Calculated properties

Compound; Case; Functional; Remark; Result
amorphous InGaZnO4 of low density (4.75 g/cm³); "Zn atom (neighbours O at 1.91, 1.98, 1.99 and 2.06 Å; nearest metal Ga at 2.85 Å; 4.54 Å from the defect) at an O vacancy (charge +1; the missing O was bonded to 3 In and 1 Ga; nearest metals In at 2.3 Å, Ga at 2.3 Å, In at 2.4 Å, In at 2.5 Å and In at 3.6 Å)"; r2SCAN; "not checked against measurements; a learned potential made the glass; the isotropic part lacks core polarization; this form is never the stable one in HSE06"; "⁶⁷Zn Fermi contact coupling constant 6.7 MHz; smallest-magnitude ⁶⁷Zn A-tensor principal component 5.8 MHz; intermediate-magnitude ⁶⁷Zn A-tensor principal component 6.2 MHz; largest-magnitude principal component of the zinc-67 hyperfine interaction 8.0 MHz"
non-polar orthorhombic (Pbcn) HfO2 with Al on 12.5% of the cation sites and compensating vacancies on 3.12% of the O sites, with the dopants clustered on neighbouring sites; stress-free, Hf28Al4O62 cell; r2SCAN+rVV10; -; "effective coordination number of aluminum 4.5; average bond length lav of Al 1.851 Å; effective coordination number of hafnium 5.8; average bond length lav of Hf 2.078 Å; effective coordination number of oxygen 2.8; average bond length lav of O 2.043 Å"
wz-GaN:Zn,Si with 4.17% Zn and 4.17% Si as percentages of all cation sites; 0 GPa, one Ga44Zn2Si2N48 quasirandom supercell, lowest of the unconstrained ferroelectric switching paths found, 48 formula units; r2SCAN+rVV10; not checked against measurements; ferroelectric switching barrier 120.9 meV per formula unit
noncrystalline SiO2 surface with 4.1 OH per 100 Å²; "etch step (*O)2SiF2 + CF2(g) → (*O)SiF2-CF2-*O (CF2 inserting into the Si-O back bond; once the site has reacted with 1 HF), initial bonds (Å) of one Si at the site: F 1.57, F 1.58, O 1.59, O 1.61, bond broken: 1.61 Å, cell area: 1.45 nm²"; transition-state theory on HSE06-D3(BJ)//r2SCAN+rVV10; "r2SCAN+rVV10 missed its lab check on barriers; one patch of a glass that a learned potential made; one site of one small amorphous model; the surface is metastable, as it has a lower form"; "base-10 logarithm of the reaction rate in s⁻¹ per unoccupied site, starting from the gaseous reactant at 1 Torr and 25 °C -5.4; base-10 logarithm of the reaction rate in s⁻¹ per unoccupied site, starting from the gaseous reactant at 1 Torr and 250 °C -2.7; base-10 logarithm of the reaction rate in s⁻¹ per unoccupied site, starting from the gaseous reactant at 1 Torr and 600 °C -1.1; log10 of the elementary-step rate constant in s⁻¹ from the adsorbed state at T = 25 °C 0.4; log10 of the elementary-step rate constant in s⁻¹ from the adsorbed state at T = 250 °C 5.0; log10 of the elementary-step rate constant in s⁻¹ from the adsorbed state at T = 600 °C 7.5"
gas-phase reaction TaCl4(OiPr) → TaCl4(OH) + propene; -; ωB97M-V//PBE0-D3(BJ); not checked against measurements; "ΔH(298 K) of reaction 90.1 kJ/mol; G(products) − G(reactants) at 298 K and 1 bar 37 kJ/mol; G(products) − G(reactants) at 500 K and 1 bar -1 kJ/mol; G(products) − G(reactants) at 700 K and 1 bar -40 kJ/mol"
gas-phase DEA channel WCl4(OH) + e⁻ → WCl4 + OH⁻; -; r2SCAN-D4//ωB97X-D3(BJ); not checked against measurements; 0 K thermochemical limit for the reaction 1.99 eV
near-interfacial V_O in an amorphous HfO2/InGaZn4O7 bilayer, both layers amorphous; 6.7 Å into the amorphous InGaZn4O7 from interface 1, total charge +1, reaction: H in the O vacancy → the vacancy + H on a nearby anion; r2SCAN; "one path at one site in one model; not checked against measurements"; forward activation energy 1.00 eV
amorphous In-Ga-Zn oxide (In:Ga:Zn = 2:1:1); "In atom (neighbours O at 2.11, 2.12, 2.17, 2.20 and 2.21 Å; nearest metal Ga at 3.10 Å; 4.76 Å from the defect) at an O vacancy holding one H (charge 0; as H on metal; the missing O was bonded to 1 In, 1 Ga and 1 Zn; nearest metals Zn at 2.0 Å, Ga at 2.2 Å, In at 2.2 Å, Ga at 3.0 Å and Zn at 3.5 Å)"; HSE06 on r2SCAN geometries; "a learned potential made the glass; the structure isn't a minimum in HSE06; it may ionize in a larger cell; this form is never the stable one in HSE06"; "integrated s spin density within the atom's PAW sphere 0.005 electrons; spin-up minus spin-down p occupancy of the atom's PAW sphere 0.007 electrons; d contribution to the atomic spin moment inside the PAW sphere 0.005 electrons"
single gas-phase pair of neutral Cl and Sr atoms; lowest-energy electronic state found; scalar-relativistic r2SCAN; -; "HOMO level at 0.2 Å separation -2.83 eV; HOMO level at 0.25 Å separation -2.88 eV; HOMO level at 0.3 Å separation -2.72 eV; HOMO level at 0.35 Å separation -2.60 eV; HOMO level at 0.4 Å separation -2.56 eV; HOMO level at 0.45 Å separation -4.68 eV"
the reaction cyclo[CH(O)CHCHCHCHCH]* → cyclo[CCH(O)CHCHCHCH]* + H* on Mo(111); -; harmonic transition-state theory on rev-vdW-DF2; this method missed its lab check on barriers; "200 °C forward rate constant, log10(k/s⁻¹) 7.2; 300 °C forward rate constant, log10(k/s⁻¹) 8.3; 400 °C forward rate constant, log10(k/s⁻¹) 9.0; base-10 logarithm of the per-site reverse rate constant in s⁻¹ at 300 °C and unit coverages 5.0"
amorphous phase of In-Ga-Zn-O with 1:1:2 cation stoichiometry; "In atom (neighbours O at 2.07, 2.09, 2.14, 2.19 and 2.24 Å; nearest metal In at 3.04 Å), pristine, quenched model 3"; LAK ΔSCF on r2SCAN geometries; "not checked against measurements; a learned potential made the glass"; XPS chemical shift ΔEb of the In 3d level relative to its mean in the defect-free film 0.15 eV
antiperovskite La3InC; r2SCAN-relaxed structure; PBEsol + Boltzmann transport with a constant relaxation time; the same calculation in r2SCAN missed its lab check on Hall coefficients for a constant mean free path; ordinary RH at 295 K (low-field limit, negative if electron-like) 7.77 ×10⁻¹⁰ m³/C
Ru(0001) (clean surface); "reaction [C4H7O2]* + Hf(NMe2)4 → NMe2* + [C4H7O2]Hf(NMe2)3* (Hf(NMe2)4 = tetrakis(dimethylamido)hafnium) at a full inhibitor layer of butanoic acid (bound by nPrCOOH → C4H7O2* + ½ H2; 6.3 per nm²), 1.57 nm² surface unit cell"; r2SCAN+rVV10; "not checked against measurements; a surface atom is drawn up, over an unknown barrier; from a constrained structure, not a true saddle"; "saddle-point energy relative to the isolated reactants 8.49 eV; Ea from the adsorbed state 9.06 eV"
Ti-terminated rock-salt TiN(111) / C11b MoSi2(110) junction; listed bottom to top, common cell with 7:3 surface unit cells, peak strain 0.6%, successive crystals' close-packed directions rotated 19°; LAK + Landauer transport; "the same calculation in r2SCAN missed its lab check on sharp joins of pure metals; an idealized interface; sensitive to the cell, as the crystal has few channels"; "RA product 10.4 fΩ m²; average reflected fraction of electrons incident from the lower TiN crystal 95.1 %; averaged electron reflection probability from the overlying MoSi2 side 38.3 %; Landauer conductance per unit cross-sectional area 0.06423 ×10¹⁵ S/m²"
single-layer GeSe with the SnS-type structure; fixed-cell homogeneous polarization reversal path at a biaxial strain of +1%; HSE06 on r2SCAN+rVV10 geometries; "not checked against measurements; not at this method's own saddle"; switching barrier Eb 390.04 meV per 4-atom cell
interstitial Al in amorphous CaMgSi2O6; defect charge +1, energetically preferred site of each cell, arithmetic mean over cells; r2SCAN; "this method missed its lab check; a learned potential made the glass"; d_min(Al–X), X = any neighbouring atom 1.77 Å